| formula | space group | system | theory | remark | energy of substitution [eV] |
|---|---|---|---|---|---|
| LaSbO4 | C2/c | Bi substituting for La, 1 in 8 | vdW-DF3-opt2 | doubtful: it includes the strain energy of another functional's geometry | 6.13 |
| Ba7Bi3O2 | I4/mmm | Sb-for-Bi substitution (9-fold site), 1 in every 6 substituted | PET-MAD-S 1.6 (machine-learned potential) | - | -0.34 |
| zinc-blende ZnS | F-43m | Ni-for-Zn substitution, 1 in every 16 substituted | DFT (LDA) | doubtful: it includes the strain energy of another functional's geometry | 2.00 |
| Cd4Zn2STe5 | P1 | Ga-for-Zn substitution (site 1 of 2), 1 in every 6 substituted | DFT-PBEsol | - | 0.91 |
| NbMoCr4 | F-43m | V substituting for Mo, 1 in 4 | BLYP | doubtful: it includes the strain energy of another functional's geometry | -0.20 |
| TaNb2Rh3 | P4/mmm | Hf-for-Ta substitution, 1 in every 4 substituted | OFR2 | doubtful: it includes the strain energy of another functional's geometry | -0.26 |
| Hf4SeS | P-6m2 | Zr-for-Hf substitution (3-fold site), 1 in every 16 substituted | r2SCAN+SOC | - | -0.11 |
| Sc5MoN6 | C2/m | O-for-N substitution (site 2 of 2), 1 in every 18 substituted | r2SCAN+D3(BJ)-ATM | doubtful: it includes the strain energy of another functional's geometry | -2.56 |
| MgPbSe2 | C2/m | Br-for-Se substitution (next to 3 Mg and 3 Pb), 1 in every 16 substituted | hybrid DFT (HSE06) | doubtful: it includes the strain energy of another functional's geometry | 0.57 |
| RhIn2S4 | Imma | N-for-S substitution (next to 3 In and 1 Rh), 1 in every 16 substituted | DFT-PBEsol | - | 1.74 |
| Ga6N3P2As | C222 | Se-for-P substitution, 1 in every 4 substituted | DFT-PBEsol | - | 0.55 |
| Sr2Pt3NiAl4 | C222 | K substituting for Sr, 1 in 6 | hybrid DFT (HSE06) | - | 1.93 |